With r2SCAN+U, we obtain for FeVAsO6 (P42nm) a me* of 7.10 mₑ. With r2SCAN+rVV10, we obtain for monoclinic VBaTlS4 (P2_1/m) a main component Vzz of the EFG tensor at Tl of 1.94 ×10²¹ V/m², an EFG asymmetry parameter η at the Tl site of 0.55, a main component Vzz of the EFG tensor at Ba of -6.48 ×10²¹ V/m², an EFG asymmetry parameter η at the Ba site of 0.57, an absolute value of eQV_zz/h at the barium nucleus of 37.0 MHz and a Ba NQR frequency ν_NQR (highest line) of 19.4 MHz.